Compound & Space group & Functional & Result \\
\hline
Sc2ZrIr & Pnma & r2SCAN & electrons per atom (filled shells, Sc 3d) 1.8; band centre from the Fermi level (filled shells, Sc 3d) -1.78 eV; electrons per atom (filled shells, Zr 4d) 3.1; band centre from the Fermi level (filled shells, Zr 4d) -1.90 eV; electrons per atom (filled shells, Ir 5d) 8.0; band centre from the Fermi level (filled shells, Ir 5d) -3.30 eV \\
Na3Cr2H9 & P-3m1 & r2SCAN & electrons per atom (filled shells, Cr 3d) 4.9; band centre from the valence band top (filled shells, Cr 3d) -0.63 eV; electrons per atom (filled shells, H 1s) 1.3; band centre from the valence band top (filled shells, H 1s) -1.89 eV \\
MnPtCuZn & F-43m & r2SCAN & electrons per atom (filled shells, Zn 3d) 10; band centre from the Fermi level (filled shells, Zn 3d) -7.48 eV \\
MgCdIn2Cl6 & P4mm & r²SCAN+rVV10 & electrons per atom (filled shells, Cd 4d) 10; band centre from the valence band top (filled shells, Cd 4d) -7.46 eV; electrons per atom (filled shells, In 5s) 2.0; band centre from the valence band top (filled shells, In 5s) -1.62 eV; electrons per atom (filled shells, In 5p) 0.7; electrons per atom (filled shells, Cl 3p) 5.6 \\
orthorhombic ZnGa$_{6}$Al & Amm2, #38 & r2SCAN & electrons per atom (filled shells, Al 3p) 2.0; band centre from the Fermi level (filled shells, Al 3p) -4.33 eV \\
NiSn3(PO4)4 & Pm & r²SCAN+U & electrons per atom (filled shells, P 3p) 1.1; band centre from the valence band top (filled shells, P 3p) -7.32 eV; electrons per atom (filled shells, O 2p) 5.0; band centre from the valence band top (filled shells, O 2p) -5.16 eV \\
monoclinic zinc metasilicate pyroxene & - & r2SCAN & electrons per atom (filled shells, Zn 3d) 9.9; band centre from the valence band top (filled shells, Zn 3d) -3.92 eV; electrons per atom (filled shells, Si 3p) 0.9; band centre from the valence band top (filled shells, Si 3p) -4.61 eV; electrons per atom (filled shells, O 2p) 5.2; band centre from the valence band top (filled shells, O 2p) -2.88 eV \\
K2MnBr4Cl2 & C2/m & r²SCAN+U+rVV10 & electrons per atom (filled shells, Cl 3p) 5.5; band centre from the valence band top (filled shells, Cl 3p) -2.18 eV \\
rhombohedral Cs$_{3}$Ce$_{3}$PaSe$_{8}$ & R$\bar{3}$m, #166 & r²SCAN+rVV10 & electrons per atom (filled shells, Cs 5p) 6.0; band centre from the valence band top (filled shells, Cs 5p) -9.53 eV; electrons per atom (filled shells, Ce 5d) 1.7; electrons per atom (filled shells, Ce 4f) 1.2; band centre from the valence band top (filled shells, Ce 4f) -0.46 eV; electrons per atom (filled shells, Pa 6d) 2.4 \\
orthorhombic Ca$_{3}$Au$_{4}$Ga$_{4}$ & Immm, #71 & r2SCAN & electrons per atom (filled shells, Au 5d) 9.6; band centre from the Fermi level (filled shells, Au 5d) -5.03 eV; electrons per atom (filled shells, Ga 4s) 1.5; band centre from the Fermi level (filled shells, Ga 4s) -6.49 eV; electrons per atom (filled shells, Ga 4p) 2.7; band centre from the Fermi level (filled shells, Ga 4p) -2.77 eV \\
V2Ru2SbAs & Pm & r2SCAN & electrons per atom (filled shells, V 3d) 3.8; band centre from the valence band top (filled shells, V 3d) -1.63 eV; electrons per atom (filled shells, Ru 4d) 7.5; band centre from the valence band top (filled shells, Ru 4d) -2.69 eV; electrons per atom (filled shells, Sb 5s) 1.5; band centre from the valence band top (filled shells, Sb 5s) -10.28 eV \\
triclinic CsTlSiS$_{3}$ & P$\bar{1}$, #2 & r²SCAN+rVV10 & electrons per atom (filled shells, Cs 5p) 6.0; band centre from the valence band top (filled shells, Cs 5p) -7.66 eV; electrons per atom (filled shells, Tl 6s) 1.9; band centre from the valence band top (filled shells, Tl 6s) -3.74 eV; electrons per atom (filled shells, Tl 6p) 0.9; electrons per atom (filled shells, Si 3p) 2.2 \\
tetragonal BaBi$_{2}$Al$_{4}$O$_{12}$ & I4/m, #87 & r2SCAN & electrons per atom (filled shells, Al 3p) 0.6; band centre from the valence band top (filled shells, Al 3p) -3.55 eV; electrons per atom (filled shells, O 2p) 5.1; band centre from the valence band top (filled shells, O 2p) -2.34 eV \\
hexagonal Y$_{3}$Mg$_{3}$PtZn$_{2}$ & P$\bar{6}$2m, #189 & r2SCAN & electrons per atom (filled shells, Y 4d) 2.4; band centre from the Fermi level (filled shells, Y 4d) -1.54 eV; electrons per atom (filled shells, Pt 5d) 9.3; band centre from the Fermi level (filled shells, Pt 5d) -3.37 eV; electrons per atom (filled shells, Zn 3d) 9.9; band centre from the Fermi level (filled shells, Zn 3d) -7.13 eV \\
triclinic CoAm$_{2}$(SO$_{4}$)$_{2}$(TeO$_{3}$)$_{2}$ & P$\bar{1}$, #2 & r²SCAN+U & electrons per atom (filled shells, Te 5s) 1.3; band centre from the valence band top (filled shells, Te 5s) -9.37 eV; electrons per atom (filled shells, Te 5p) 1.9; band centre from the valence band top (filled shells, Te 5p) -5.38 eV; electrons per atom (filled shells, S 3p) 1.2; band centre from the valence band top (filled shells, S 3p) -8.05 eV \\
rhombohedral Zn$_{2}$InAl & R$\bar{3}$m, #166 & r2SCAN & electrons per atom (filled shells, Zn 3d) 10; band centre from the Fermi level (filled shells, Zn 3d) -7.84 eV; electrons per atom (filled shells, In 5s) 1.3; band centre from the Fermi level (filled shells, In 5s) -5.51 eV; electrons per atom (filled shells, In 5p) 2.5; band centre from the Fermi level (filled shells, In 5p) -4.01 eV \\
monoclinic NaBi$_{2}$IrO$_{6}$ & P2$_{1}$/c, #14 & r2SCAN & electrons per atom (filled shells, Bi 6s) 1.7; band centre from the valence band top (filled shells, Bi 6s) -9.09 eV; electrons per atom (filled shells, Bi 6p) 1.3; band centre from the valence band top (filled shells, Bi 6p) -4.24 eV; electrons per atom (filled shells, Ir 5d) 6.4; band centre from the valence band top (filled shells, Ir 5d) -4.07 eV \\
Pd2HfSn & Pmmn & r2SCAN & electrons per atom (filled shells, Pd 4d) 9.3; band centre from the Fermi level (filled shells, Pd 4d) -3.74 eV; electrons per atom (filled shells, Hf 5d) 2.9; band centre from the Fermi level (filled shells, Hf 5d) -3.02 eV; electrons per atom (filled shells, Sn 5s) 1.3; band centre from the Fermi level (filled shells, Sn 5s) -8.45 eV \\
tetragonal Ba$_{2}$Zn$_{4}$AlSi$_{3}$ & P$\bar{4}$m2, #115 & r2SCAN & electrons per atom (filled shells, Ba 5p) 6.0; band centre from the Fermi level (filled shells, Ba 5p) -13.28 eV; electrons per atom (filled shells, Zn 3d) 10; band centre from the Fermi level (filled shells, Zn 3d) -7.50 eV; electrons per atom (filled shells, Al 3p) 2.7; band centre from the Fermi level (filled shells, Al 3p) -2.86 eV \\
MgMn4Pd5 & Pmmm & r2SCAN & electrons per atom (filled shells, Mn 3d) 5.4; band centre from the Fermi level (filled shells, Mn 3d) -3.74 eV; electrons per atom (filled shells, Pd 4d) 9.5; band centre from the Fermi level (filled shells, Pd 4d) -3.63 eV \\
tetragonal La$_{2}$ScPd$_{4}$Al$_{3}$ & P$\bar{4}$m2, #115 & r2SCAN & electrons per atom (filled shells, La 5d) 2.1; band centre from the Fermi level (filled shells, La 5d) -2.16 eV; electrons per atom (filled shells, La 4f) 0.1; band centre from the Fermi level (filled shells, La 4f) -1.92 eV; electrons per atom (filled shells, Sc 3d) 1.7; band centre from the Fermi level (filled shells, Sc 3d) -2.02 eV \\
HfRuZn4 & F-43m & r2SCAN & electrons per atom (filled shells, Hf 5d) 3.5; band centre from the valence band top (filled shells, Hf 5d) -2.84 eV; electrons per atom (filled shells, Ru 4d) 7.7; band centre from the valence band top (filled shells, Ru 4d) -2.20 eV; electrons per atom (filled shells, Zn 3d) 9.9; band centre from the valence band top (filled shells, Zn 3d) -7.99 eV \\
monoclinic La$_{4}$CoCl$_{5}$ & C2/m, #12 & r²SCAN+rVV10 & electrons per atom (filled shells, La 5d) 1.9; band centre from the valence band top (filled shells, La 5d) -2.29 eV; electrons per atom (filled shells, La 4f) 0.2; band centre from the valence band top (filled shells, La 4f) -2.24 eV; electrons per atom (filled shells, Co 3d) 7.8; band centre from the valence band top (filled shells, Co 3d) -1.77 eV \\
monoclinic Na$_{3}$Sc$_{2}$PuTe$_{6}$ & C2/m, #12 & r²SCAN+rVV10 & electrons per atom (filled shells, Sc 3d) 1.6; band centre from the valence band top (filled shells, Sc 3d) -2.23 eV; electrons per atom (filled shells, Pu 6d) 2.2; electrons per atom (filled shells, Pu 5f) 5.4; band centre from the valence band top (filled shells, Pu 5f) -0.74 eV; electrons per atom (filled shells, Te 5s) 1.7 \\
Hf2Ni2Be15 & R-3m & r2SCAN & electrons per atom (filled shells, Hf 5d) 2.9; band centre from the Fermi level (filled shells, Hf 5d) -2.11 eV; electrons per atom (filled shells, Ni 3d) 8.7; band centre from the Fermi level (filled shells, Ni 3d) -2.31 eV \\
triclinic C$_{26}$H$_{32}$N$_{4}$O$_{8}$Zn & P$\bar{1}$, #2 & r²SCAN+rVV10 & electrons per atom (filled shells, N 2p) 3.8; band centre from the valence band top (filled shells, N 2p) -5.42 eV; electrons per atom (filled shells, H 1s) 0.7; band centre from the valence band top (filled shells, H 1s) -6.09 eV; electrons per atom (filled shells, Zn 3d) 10; band centre from the valence band top (filled shells, Zn 3d) -4.68 eV \\
Hf2TiS6 & C2/m & r²SCAN+rVV10 & electrons per atom (filled shells, Hf 5d) 2.6; electrons per atom (filled shells, Ti 3d) 2.6; electrons per atom (filled shells, S 3p) 4.6; band centre from the valence band top (filled shells, S 3p) -2.63 eV \\
TiNb₂AuN & #123 & r2SCAN & electrons per atom (filled shells, N 2p) 4.1; band centre from the Fermi level (filled shells, N 2p) -5.95 eV \\
orthorhombic Mg$_{2}$PdSn & Pmmn, #59 & r2SCAN & electrons per atom (filled shells, Pd 4d) 9.5; band centre from the Fermi level (filled shells, Pd 4d) -3.30 eV; electrons per atom (filled shells, Sn 5s) 1.7; band centre from the Fermi level (filled shells, Sn 5s) -7.80 eV; electrons per atom (filled shells, Sn 5p) 3.8; band centre from the Fermi level (filled shells, Sn 5p) -3.25 eV \\
orthorhombic Sc$_{3}$PtSi$_{3}$ & Pnma, #62 & r2SCAN & electrons per atom (filled shells, Sc 3d) 1.9; band centre from the Fermi level (filled shells, Sc 3d) -2.09 eV; electrons per atom (filled shells, Pt 5d) 9.0; band centre from the Fermi level (filled shells, Pt 5d) -4.44 eV; electrons per atom (filled shells, Si 3p) 3.1; band centre from the Fermi level (filled shells, Si 3p) -3.57 eV \\
orthorhombic Gd$_{4}$SiCl$_{6}$ & Pbam, #55 & r²SCAN+rVV10 & electrons per atom (filled shells, Cl 3p) 5.4; band centre from the Fermi level (filled shells, Cl 3p) -5.69 eV \\
tetragonal Zr$_{2}$MnFe & P4/mmm, #123 & r2SCAN & electrons per atom (filled shells, Zr 4d) 3.2; band centre from the Fermi level (filled shells, Zr 4d) -1.98 eV; electrons per atom (filled shells, Mn 3d) 5.6; band centre from the Fermi level (filled shells, Mn 3d) -2.72 eV; electrons per atom (filled shells, Fe 3d) 6.9; band centre from the Fermi level (filled shells, Fe 3d) -1.78 eV \\